Calculated properties

Task: estimate the scalar-relativistic MP2 result for the rhenium–thallium neutral-atom pair in isolation (lowest electronic state found, head-on collision, vs. center-of-mass energy) (remark: not checked against measurements; lacks spin-orbit coupling, which matters here).
Answer: distance of closest approach (at 10 eV) 1.852 Å, distance of closest approach (at 30 eV) 1.592 Å and distance of closest approach (at 100 eV) 1.290 Å